DFT results

compound & space group & system & theory & remark & result \\
\hline
elemental silicon (Si) & - & point defect N$_{Si}$, M$_{tot}$ = 1 μ_B at q = 0, M$_{tot}$ = 0 μ_B at q = -1 & DD-r²SCAN & - & configuration coordinate displacement ΔQ for the 0/-1 transition 1.84 amu^½ Å; maximum atomic displacement between charge states 0 and -1 0.25 Å \\
β-Si3N4 & P63/m & Mg on Si's site next to a vacancy of N, on the N site with 3 Si neighbours at a mean 1.73 Å, net spin 0 μB at charge -1 and 1 μB at charge -2 & DFT-HSE06 & - & configuration coordinate displacement ΔQ for the -1/-2 transition 2.19 amu^½ Å; maximum atomic displacement between charge states -1 and -2 0.25 Å \\
interstitial O near the interface of SiO2 on Si3N4 & - & 2.4 Å into the amorphous Si3N4 from interface 1, bonded to 2 Si at charge 0, bonded to 2 Si at charge -2 & DFT-HSE06 & one site in one model; a metastable level; this method missed its lab check; includes rebonding & configuration coordinate displacement ΔQ for the 0/-1 transition 5.0 amu^½ Å \\
gallium mononitride (GaN) & - & point defect H$_{i}$, M$_{tot}$ = 1 μ_B at q = 0, M$_{tot}$ = 0 μ_B at q = -1 & DFT-r2SCAN & one charge is never the lowest (negative U) & configuration coordinate displacement ΔQ for the 0/-1 transition 2.10 amu^½ Å; maximum atomic displacement between charge states 0 and -1 0.19 Å \\